According to DFT (LDA), ordered In<sub>0.6</sub>Ga<sub>0.4</sub>Sb (#160) has a density of states within about 0.2 eV of the Fermi level of 0.033 states/eV per atom.